Relaxed structures from a DFT study of HCO adsorbed on Ru(0001) precovered with 2.9 PF3 per nm²

They can include metastable forms and reference structures, such as a clean host or a free molecule. Learned potentials proposed many of the starting structures, and made any amorphous part.

A slab (CF9HOP3Ru64), relaxed in rev-vdW-DF2 with the first 32 atoms held:
79
Lattice="10.8425 0 0 -5.4212 9.3898 0 0 0 22.5" pbc="T T F"
Ru 0 1.565 6
Ru 2.711 1.565 6
Ru 5.421 1.565 6
Ru 8.132 1.565 6
Ru -1.355 3.912 6
Ru 1.355 3.912 6
Ru 4.066 3.912 6
Ru 6.777 3.912 6
Ru -2.711 6.26 6
Ru 0 6.26 6
Ru 2.711 6.26 6
Ru 5.421 6.26 6
Ru -4.066 8.607 6
Ru -1.355 8.607 6
Ru 1.355 8.607 6
Ru 4.066 8.607 6
Ru 1.355 0.783 8.138
Ru 4.066 0.783 8.138
Ru 6.777 0.783 8.138
Ru 9.487 0.783 8.138
Ru 0 3.13 8.138
Ru 2.711 3.13 8.138
Ru 5.421 3.13 8.138
Ru 8.132 3.13 8.138
Ru -1.355 5.477 8.138
Ru 1.355 5.477 8.138
Ru 4.066 5.477 8.138
Ru 6.777 5.477 8.138
Ru -2.711 7.825 8.138
Ru 0 7.825 8.138
Ru 2.711 7.825 8.138
Ru 5.421 7.825 8.138
Ru 0.002 1.561 10.261
Ru 2.725 1.555 10.276
Ru 5.43 1.57 10.264
Ru 8.141 1.556 10.264
Ru -1.343 3.904 10.266
Ru 1.35 3.906 10.257
Ru 4.077 3.914 10.266
Ru 6.773 3.912 10.269
Ru -2.712 6.262 10.284
Ru 0.006 6.255 10.274
Ru 2.723 6.253 10.258
Ru 5.427 6.251 10.265
Ru -4.054 8.606 10.254
Ru -1.35 8.599 10.271
Ru 1.365 8.608 10.257
Ru 4.066 8.611 10.261
Ru 1.314 0.807 12.308
Ru 6.787 0.774 12.323
Ru 9.477 0.773 12.324
Ru 0.004 3.119 12.319
Ru 5.417 3.133 12.322
Ru -1.349 5.457 12.32
Ru 1.354 5.489 12.32
Ru 4.068 5.475 12.326
Ru 6.759 5.466 12.326
Ru 2.679 7.814 12.324
Ru 4.072 0.768 12.357
Ru 2.699 3.146 12.431
Ru 8.132 3.124 12.435
Ru -2.68 7.789 12.403
Ru 0.029 7.803 12.395
Ru 5.414 7.822 12.427
C -1.163 8.006 14.011
O -1.852 9.131 14.144
P 8.232 3.13 14.637
P 2.658 3.213 14.636
P 5.351 7.748 14.63
H -1.153 7.371 14.916
F 9.16 2.094 15.397
F 1.793 2.159 15.436
F -2.108 4.429 15.4
F 2.129 4.51 15.38
F 5.887 6.461 15.39
F 3.966 7.857 15.392
F 6.928 2.891 15.497
F 3.995 3.045 15.461
F -4.708 8.819 15.485

A slab (CF9HOP3Ru64), relaxed in rev-vdW-DF2 with the first 32 atoms held:
79
Lattice="10.8425 0 0 -5.4212 9.3898 0 0 0 22.5" pbc="T T F"
Ru 0 1.565 6
Ru 2.711 1.565 6
Ru 5.421 1.565 6
Ru 8.132 1.565 6
Ru -1.355 3.912 6
Ru 1.355 3.912 6
Ru 4.066 3.912 6
Ru 6.777 3.912 6
Ru -2.711 6.26 6
Ru 0 6.26 6
Ru 2.711 6.26 6
Ru 5.421 6.26 6
Ru -4.066 8.607 6
Ru -1.355 8.607 6
Ru 1.355 8.607 6
Ru 4.066 8.607 6
Ru 1.355 0.783 8.138
Ru 4.066 0.783 8.138
Ru 6.777 0.783 8.138
Ru 9.487 0.783 8.138
Ru 0 3.13 8.138
Ru 2.711 3.13 8.138
Ru 5.421 3.13 8.138
Ru 8.132 3.13 8.138
Ru -1.355 5.477 8.138
Ru 1.355 5.477 8.138
Ru 4.066 5.477 8.138
Ru 6.777 5.477 8.138
Ru -2.711 7.825 8.138
Ru 0 7.825 8.138
Ru 2.711 7.825 8.138
Ru 5.421 7.825 8.138
Ru 2.73 6.27 10.249
Ru -4.057 8.61 10.235
Ru -0.008 1.569 10.272
Ru 2.72 1.564 10.284
Ru 5.426 1.569 10.272
Ru 8.14 1.555 10.267
Ru -1.331 3.916 10.255
Ru 1.364 3.899 10.264
Ru 4.065 3.912 10.278
Ru 6.781 3.91 10.262
Ru -2.71 6.248 10.252
Ru 5.428 6.248 10.267
Ru -0.004 6.266 10.285
Ru -1.354 8.601 10.273
Ru 1.362 8.597 10.265
Ru 4.069 8.61 10.27
Ru 1.345 0.816 12.319
Ru 6.809 0.782 12.312
Ru 9.495 0.774 12.323
Ru 0.022 3.105 12.327
Ru 2.73 3.111 12.326
Ru 5.409 3.158 12.325
Ru -1.352 5.461 12.323
Ru 4.085 5.466 12.326
Ru 6.774 5.471 12.317
Ru 2.707 7.845 12.323
Ru 4.087 0.799 12.369
Ru 8.145 3.133 12.435
Ru 1.379 5.469 12.441
Ru -2.709 7.804 12.386
Ru -0.019 7.819 12.383
Ru 5.431 7.83 12.431
C -1.577 8.029 14.024
O -0.899 9.15 14.17
P 8.114 3.145 14.636
P 1.488 5.38 14.638
P 5.52 7.883 14.631
H -1.584 7.383 14.924
F 6.775 2.801 15.408
F 0.675 4.269 15.424
F -2.386 4.477 15.428
F 2.877 5.15 15.366
F 6.196 6.699 15.439
F -4.582 9.072 15.374
F 9.065 2.179 15.453
F 1.018 6.615 15.512
F 4.175 7.944 15.464

A slab (CF9HOP3Ru64), relaxed in rev-vdW-DF2 with the first 32 atoms held:
79
Lattice="10.8425 0 0 -5.4212 9.3898 0 0 0 22.5" pbc="T T F"
Ru 0 1.565 6
Ru 2.711 1.565 6
Ru 5.421 1.565 6
Ru 8.132 1.565 6
Ru -1.355 3.912 6
Ru 1.355 3.912 6
Ru 4.066 3.912 6
Ru 6.777 3.912 6
Ru -2.711 6.26 6
Ru 0 6.26 6
Ru 2.711 6.26 6
Ru 5.421 6.26 6
Ru -4.066 8.607 6
Ru -1.355 8.607 6
Ru 1.355 8.607 6
Ru 4.066 8.607 6
Ru 1.355 0.783 8.138
Ru 4.066 0.783 8.138
Ru 6.777 0.783 8.138
Ru 9.487 0.783 8.138
Ru 0 3.13 8.138
Ru 2.711 3.13 8.138
Ru 5.421 3.13 8.138
Ru 8.132 3.13 8.138
Ru -1.355 5.477 8.138
Ru 1.355 5.477 8.138
Ru 4.066 5.477 8.138
Ru 6.777 5.477 8.138
Ru -2.711 7.825 8.138
Ru 0 7.825 8.138
Ru 2.711 7.825 8.138
Ru 5.421 7.825 8.138
Ru -0.002 1.567 10.262
Ru 2.724 1.569 10.265
Ru 5.436 1.554 10.277
Ru 8.137 1.557 10.265
Ru -1.345 3.904 10.27
Ru 1.361 3.903 10.259
Ru 4.071 3.91 10.275
Ru 6.779 3.919 10.261
Ru -2.716 6.257 10.267
Ru 0.011 6.256 10.263
Ru 2.704 6.255 10.261
Ru 5.433 6.261 10.267
Ru -4.061 8.598 10.265
Ru -1.35 8.602 10.267
Ru 1.364 8.595 10.251
Ru 4.07 8.603 10.26
Ru 4.063 0.747 12.32
Ru 9.47 0.774 12.332
Ru 0.007 3.13 12.325
Ru 2.683 3.141 12.32
Ru 8.154 3.122 12.314
Ru 1.355 5.47 12.322
Ru 6.779 5.5 12.326
Ru -2.724 7.817 12.324
Ru 0.005 7.833 12.321
Ru 5.425 7.824 12.325
Ru 2.7 7.855 12.324
Ru 1.352 0.786 12.436
Ru 6.775 0.788 12.443
Ru 5.432 3.123 12.352
Ru -1.355 5.48 12.433
Ru 4.053 5.496 12.428
C 6.24 1.446 14.242
O 5.612 2.537 14.393
P 1.377 0.794 14.638
P -1.369 5.469 14.636
P 4.023 5.514 14.637
H 6.474 0.889 15.176
F 2.757 0.913 15.411
F 0.606 1.92 15.443
F -2.122 4.309 15.413
F 3.303 4.346 15.422
F -0.008 5.396 15.444
F 5.384 5.496 15.442
F -2.001 6.682 15.436
F 3.351 6.721 15.412
F -4.614 8.945 15.445

A slab (CF9HOP3Ru64), relaxed in rev-vdW-DF2 with the first 32 atoms held:
79
Lattice="10.8425 0 0 -5.4212 9.3898 0 0 0 22.5" pbc="T T F"
Ru 0 1.565 6
Ru 2.711 1.565 6
Ru 5.421 1.565 6
Ru 8.132 1.565 6
Ru -1.355 3.912 6
Ru 1.355 3.912 6
Ru 4.066 3.912 6
Ru 6.777 3.912 6
Ru -2.711 6.26 6
Ru 0 6.26 6
Ru 2.711 6.26 6
Ru 5.421 6.26 6
Ru -4.066 8.607 6
Ru -1.355 8.607 6
Ru 1.355 8.607 6
Ru 4.066 8.607 6
Ru 1.355 0.783 8.138
Ru 4.066 0.783 8.138
Ru 6.777 0.783 8.138
Ru 9.487 0.783 8.138
Ru 0 3.13 8.138
Ru 2.711 3.13 8.138
Ru 5.421 3.13 8.138
Ru 8.132 3.13 8.138
Ru -1.355 5.477 8.138
Ru 1.355 5.477 8.138
Ru 4.066 5.477 8.138
Ru 6.777 5.477 8.138
Ru -2.711 7.825 8.138
Ru 0 7.825 8.138
Ru 2.711 7.825 8.138
Ru 5.421 7.825 8.138
Ru 2.714 6.243 10.249
Ru 8.136 1.546 10.256
Ru 0.001 1.576 10.273
Ru 2.716 1.553 10.265
Ru 5.424 1.572 10.276
Ru -1.341 3.904 10.264
Ru 1.356 3.911 10.271
Ru 4.081 3.914 10.269
Ru 6.777 3.909 10.261
Ru -2.709 6.247 10.252
Ru 0.006 6.269 10.295
Ru 5.42 6.262 10.278
Ru -4.065 8.603 10.26
Ru -1.352 8.597 10.271
Ru 1.353 8.608 10.253
Ru 4.078 8.613 10.262
Ru 1.322 0.772 12.322
Ru 4.097 0.767 12.349
Ru 6.795 0.803 12.307
Ru 9.525 0.778 12.326
Ru 0.006 3.128 12.324
Ru 5.426 3.152 12.324
Ru -1.331 5.456 12.319
Ru 1.348 5.472 12.326
Ru 4.087 5.478 12.328
Ru 6.753 5.486 12.322
Ru 5.453 7.822 12.326
Ru 2.714 3.127 12.435
Ru 8.135 3.12 12.434
Ru -2.742 7.792 12.4
Ru -0.031 7.802 12.405
Ru 2.721 7.82 12.43
C -1.567 7.992 14.017
O -0.819 9.082 14.132
P 2.63 3.132 14.64
P 8.151 3.206 14.634
P 2.704 7.851 14.631
H -1.599 7.363 14.927
F 2.724 1.775 15.446
F 1.35 3.703 15.38
F -2.381 4.58 15.37
F 1.907 6.741 15.435
F 4.057 7.748 15.445
F 2.107 9.103 15.395
F 9.165 2.317 15.462
F 6.847 2.842 15.453
F 3.711 3.936 15.47
